WSi2 in I4/mmm, free-standing 0.68 nm thick (110) film, 3 atomic layers, with 5.6 Cl atoms/nm² adsorbed in an ordered layer on the top face; r2SCAN meta-GGA (remark: magnetic here, unlike the bulk, perhaps spuriously); maximum atomic magnetic moment 0.35 Bohr magnetons; min. on-site moment μ_min (negative if antiparallel to μ_max) 0.00 Bohr magnetons; signed sum of atomic magnetic moments in the 10-atom cell 0.58 Bohr magnetons
gas-phase reaction BH2(OiPr) → BH3 + Me2CO; PBE0-D3(BJ) (remark: not checked against measurements); enthalpy of reaction at 298 K 210.4 kJ/mol; entropy of reaction, ΔS_rxn (T = 298 K, P = 1 bar) 159 J/(mol K)
gas-phase ion-pair formation e⁻ + BMe(NEt2) → BMe⁺ + NEt2⁻ + e⁻; B2GP-PLYP-D3(BJ)//ωB97X-D3(BJ) (remark: not checked against measurements); thermochemical threshold Eth(0 K) 12.13 eV
α-cristobalite SiO2(101) with 4.9 single silanols per nm², reaction O-H* + VO(OiPr)3 → O-VO(OiPr)2* + iPrOH (first ligand exchange), 1.63 nm² cell; transition-state theory on HSE06-D3(BJ)//r2SCAN+rVV10 (remark: r2SCAN+rVV10 missed its lab check on barriers); log10(k/s⁻¹) from the adsorbed state at 100 °C 2.2; log10(k/s⁻¹) from the adsorbed state at 200 °C 4.3; log10(k/s⁻¹) from the adsorbed state at 300 °C 5.7; log10(k/s⁻¹) from the adsorbed state at 400 °C 6.6
substitutional Sb atom in the top layer of Mo(110); rev-vdW-DF2 (remark: this method missed its lab check on pure metals); substitution energy E_sub with SbH₃ gas minus 3/2 H₂ as the Sb reservoir and solid Mo as the Mo reservoir -3.34 eV; solute segregation energy (zero at the corresponding site 4.4 Å deep, negative where this site is more stable) -2.68 eV
a-InGaZnO (In:Ga:Zn = 5:1:6), O atom (bonded to 1 In and 2 Zn at 1.92 to 2.04 Å), pristine structure from quench run 1; r2SCAN meta-GGA (remark: such values missed their lab check; a learned potential made the glass; the sign means little, as η is near 1); ¹⁷O C_Q -2.35 MHz; η (EFG) 0.93
Pt2CuIn in P4/mmm; TASK (remark: not checked against measurements); a-axis ρ₀λ figure of merit in the constant-mean-free-path approximation 17.5 ×10⁻¹⁶ Ω m²; ρ₀λ product along c (constant mean free path approximation) 11.2 ×10⁻¹⁶ Ω m²; direction-averaged ρ₀λ product (constant mean free path approximation) 14.7 ×10⁻¹⁶ Ω m²
a-InGaZnO (In:Ga:Zn = 2:1:1), O atom (bonded to 3 In and 1 Ga at 1.92 to 2.27 Å), pristine structure from quench run 5; r2SCAN meta-GGA (remark: such values missed their lab check; a learned potential made the glass); ¹⁷O C_Q 3.71 MHz; η (EFG) 0.14
O at an interstitial site in a-InGaZnO₄, site forming a peroxide O–O dimer in charge state 0, first O bound to In (2.16 Å) and In (2.40 Å), second to Ga (1.86 Å) and In (2.24 Å); r2SCAN meta-GGA (remark: a learned potential made the glass; not checked against measurements, and a related check on crystals missed; a single hole may be bound too weakly; one site in one model; the holes would rather be in the valence band); effective electron correlation energy (U) 0.39 eV
reaction Rh(cod)(Cp)* → Rh(Cp)* + cod* on Rh(111) precovered with 3.8 NH per nm², 1.57 nm² cell, cod: 1,5-cyclooctadiene; rev-vdW-DF2 (remark: this method missed its lab check on clean surfaces' barriers; DFT didn't follow the whole path; it binds differently on the clean surface; the clean surface's value is doubtful); change in apparent activation energy relative to the clean surface, both measured from the gas phase 0.76 eV
(001) facet of monoclinic HfO₂ hydroxylated to 7.6 bridging OH sites per nm², band of the bend of OH bonded to two Hf (the highest in wavenumber of 3 such; 2 modes per cell) at the reacting site before the step O-H* + SiMe3(NMe2) → O-SiMe3* + HNMe2, in-plane cell area of 1.1 nm²; DFT (PBEsol) (remark: not checked against measurements; rough, from few k-points); IR band intensity per simulation cell (sum over both field directions parallel to the surface) 320 km/mol
SiCl₂I₂ on Ni-terminated δ-Ni₂Si(100), indexed with b < a < c; detailed balance with unit sticking on RPBE//rev-vdW-DF2 (remark: the same calculation in rev-vdW-DF2 missed its lab check on binding energies; some starts fell apart, so it may be short-lived); lg(k_des/s⁻¹) at T = 200 °C 12.7; lg(k_des/s⁻¹) at T = 300 °C 13.5; lg(k_des/s⁻¹) at T = 400 °C 14.0
S substituting for Si at the coincidence interface of B20 CoSi(001) with Ta-terminated WC-type TaN(0001), substituting for Si 1.0 Å from the interface plane, one solute atom per 1.54 nm², matched at 8:21 surface cells, rotated by 0°, TaN strained by -0.5% and -1.5%; r2SCAN meta-GGA (remark: not checked against measurements; an idealized interface, with no sites tried inside the TaN; the host has moments that may be an artifact; the interface was relaxed in a higher electronic state); bulk-to-segregation-site energy difference for the solute, substitutional in bulk CoSi as reference (negative = exothermic segregation) -0.98 eV
Si(100)(2×1) with 0.5 ML OH and 0.5 ML H paired on each dimer, with OH confined to one side of the row, O atom (in CH2O2; bonded to H and C) of reacted HCOOH (inserted into a surface Si-Si bond), areal coverage of 0.85 per square nanometer; r2SCAN+rVV10 (remark: other products may be lower); O–H bond length 0.97 Å; O–C bond length 1.41 Å; z coordinate relative to the highest non-hydrogen atom of the slab without adsorbate 0.2 Å
tetragonal P42/nmc phase of HfO₂ with 3.12% of the O sublattice left vacant without charge compensation, fully relaxed Hf₃₂O₆₂ supercell; r2SCAN meta-GGA (remark: the same calculation in r2SCAN+rVV10 missed its lab check); energy referenced to the polar Pca21 structure 75.1 meV per formula unit
polar Pca2₁ HfO₂ with cation-site Nb and anion-site N fractions of 6.25% and 3.12% respectively, zero stress, one Hf₃₀Nb₂O₆₂N₂ special quasirandom structure (SQS); r2SCAN+rVV10 (remark: not checked against measurements); lattice constant a 5.232 Å; b lattice parameter 5.009 Å; c-axis lattice constant 5.043 Å
tin-doped tetragonal-phase HfO₂ (P42/nmc), doping level 25% of cation sites, zero stress, one Hf₂₄Sn₈O₆₄ special quasirandom structure (SQS); DFT-LDA (remark: the same calculation in r2SCAN+rVV10 missed its lab check); mean static relative permittivity at constant strain 53.7; smallest principal component of the clamped static dielectric tensor 17.1; intermediate principal low-frequency dielectric constant at constant strain, ionic plus electronic 62.4; maximum principal value of the clamped static dielectric tensor (constant strain) 81.7
In₃AlAs₄ in P4̄3m, C_In, chemically ordered alloy; r2SCAN+rVV10 with HSE06 band edges (remark: spin-orbit coupling matters here, and is left out; this method missed its lab check); trap level Et − Ev (0/1+) 0.98 eV; trap depth Ec − Et (0/1+) 0.05 eV
gas-phase reaction MnCl(CO)5 → Mn(CO)5 + Cl; a collision-limit estimate on ωB97M-V//PBE0-D3(BJ) (remark: not checked against measurements); upper bound on log10(k∞/s⁻¹) at 200 °C -19.1; upper bound on log10(k∞/s⁻¹) at 300 °C -12.8; upper bound on log10(k∞/s⁻¹) at 400 °C -8.3
anatase TiO2 in I41/amd, Na on Ti's site; r2SCAN meta-GGA (remark: this charge state isn't settled); nearest-neighbour Na–O distance, charge state +3 2.01 Å; Na displacement from the ideal lattice site, charge state +3 0.72 Å; nearest-neighbour Na–O distance, charge state +2 1.95 Å; Na displacement from the ideal lattice site, charge state +2 0.84 Å; nearest-neighbour Na–O distance, charge state +1 2.07 Å; Na displacement from the ideal lattice site, charge state +1 0.07 Å
Ru(0001)-(2×2) with 0.25 ML of O in hcp sites, C atom (in C9H15Pt; bonded to 2 H and C, and to 2 Ru of the surface) of the adsorbed product of the step Pt(MeCp)Me3 → C9H15Pt* + H* (Pt(MeCp)Me3 dissociates at a C-H bond of the ring's methyl), areal coverage of 0.99 per square nanometer; PBEsol ΔSCF on r2SCAN+rVV10 geometries (remark: not checked against measurements; the product may have lower forms); core-level C 1s binding-energy shift (relative to C bonded to 3 H and C in gaseous Pt(MeCp)Me3, after adding the adsorbate-free surface's work function) -1.43 eV
the gas-phase reaction HF + cyclo[OSiH2OSiH2OSiH2OSiH2] → HOSiH2OSiH2OSiH2OSiH2F, second reactant: a molecular model of a siloxane ring of four Si; surface modeled: silica; PW6B95-D3(BJ)//ωB97X-D3(BJ) (remark: not checked against measurements); enthalpic barrier at 298 K from infinitely separated reactants along the singlet reaction path 63.9 kJ/mol
gas-phase ion-pair formation e⁻ + HfCl3(StBu) → HfCl3⁻ + StBu⁺ (rearranged) + e⁻; B2GP-PLYP-D3(BJ)//ωB97X-D3(BJ) (remark: not checked against measurements); thermochemical threshold Eth(0 K) 9.11 eV
isolated neutral Mo–I diatomic system, lowest-energy electronic solution found, vs. two non-interacting atoms; scalar-relativistic r2SCAN (remark: not checked against measurements); interaction energy ΔE_int at 0.8 Å 636.1 eV; interaction energy ΔE_int at 0.9 Å 404.9 eV; interaction energy ΔE_int at 1 Å 266.9 eV; interaction energy ΔE_int at 1.1 Å 178.7 eV; interaction energy ΔE_int at 1.2 Å 120.6 eV; interaction energy ΔE_int at 1.3 Å 81.93 eV
ionizing collision of an electron with a free AlOBr molecule producing AlO + Br⁺ + 2e; CCSD(T)//ωB97X-D3(BJ) (remark: not checked against measurements); thermochemical threshold Eth(0 K) 15.40 eV
gas-phase reaction Pb(OH)4 → Pb(OH)3 + OH; r2SCAN-D4//PBE0-D3(BJ) (remark: not checked against measurements); bond dissociation energy at 298 K (as an enthalpy) 222.3 kJ/mol
proton dissociation step [VO(OH)(H₂O)₄]^2+ <=> [VO₂(H₂O)₄]^+ + H^+ in water; ωB97M-V/SMD//B3LYP-D4 with 12 explicit outer waters (remark: this method missed its lab check; the method's mean absolute error on like measurements is 1.6 log units); acid dissociation constant (pKa) at 25 °C -3.2; ΔG° of reaction at 25 °C -18.0 kJ/mol
the aqueous cleavage of the Si-Si bond of Si(SiH3)2(OH)-SiH3 (a cluster model of silicon) by F⁻, 2 further explicit waters, etchant at 1 mol/L, associative path; DLPNO-CCSD(T)/CBS//B3LYP-D4 plus ωB97M-V/SMD solvation (remark: this method missed its lab check; the change with temperature is unreliable); log10 of the Eyring rate constant per bond (s⁻¹) at 80 °C and 1 M etchant 3.4
3C-SiC in F-43m, Sc on C's site; HSE06 hybrid DFT (remark: less sure for a partly filled d or f shell; not checked against measurements); trap level Et − Ev (2+/3+) 0.65 eV; trap depth Ec − Et (2+/3+) 1.57 eV; trap level Et − Ev (1+/2+) 1.00 eV; trap depth Ec − Et (1+/2+) 1.23 eV
gas-phase dissociative ionization e⁻ + SnMe3(acac) → SnMe2(acac)⁺ + CH3 + 2 e⁻, acac: acetylacetonato; B2GP-PLYP-D3(BJ)//ωB97X-D3(BJ) (remark: not checked against measurements); thermochemical threshold Eth(0 K) 7.63 eV
α-Ga2O3 in R-3c, interstitial Cr; HSE06 hybrid DFT (remark: a lower state may be missing; this method missed its lab check on levels); ZPL energy for hole capture by the +2 charge state 3.83 eV; lattice relaxation energy for hole capture by the +2 charge state 1.47 eV; mean energy of the phonons coupled to hole capture by a centre of charge +2 65 meV; lower bound on the Huang–Rhys factor S for hole capture in charge state +2 22.6; classical activation barrier to radiationless hole capture at a centre of charge +2 0.95 eV; free-to-bound emission peak (radiative hole capture, initial q = +2) 2.37 eV
CH₃Cl on N/Ti-terminated TiN(100); r2SCAN+rVV10//rev-vdW-DF2 (remark: the same calculation in rev-vdW-DF2 missed its lab check on binding energies); harmonic free energy of adsorption at 10 Pa and 200 °C 0.54 eV; harmonic free energy of adsorption at 10 Pa and 300 °C 0.75 eV; harmonic free energy of adsorption at 10 Pa and 400 °C 0.96 eV